DFT results

Formula & Symmetry & System & Theory & Remark & Fermi contact term for ⁶⁹Ga [MHz] & ⁶⁹Ga anisotropic hyperfine parameter b (A∥ = a + 2b) [MHz] \\
\hline
wurtzite GaN & P63mc & Cd on Ga's site next to Mg on Ga's site, charge -1, spin 1/2, about Cs symmetry, nucleus: Ga with 4 N at 1.91 to 1.95 Å, 1.91 Å from the atom with the most spin, mean of 2 alike & PBEsol on HSE06 geometries & the isotropic part lacks core polarization & -57.8 & -1.81 \\